Calculated properties

Compound & System & Method & Remark & Intensity-weighted mean harmonic frequency [1/cm] \\
\hline
α-cristobalite SiO2(101) with 4.9 NH2 per nm² & band of the symmetric N-H stretch of weakly hydrogen-bonded NH2 bonded to Si (2 modes per cell) at the reacting site after the step N-H* + HfCl4 → N-HfCl3* + HCl, 1.6 nm² cell & DFT (PBEsol) & such values missed their lab check in r2SCAN+rVV10; one of several forms of this termination; the product may have lower forms & 3332 \\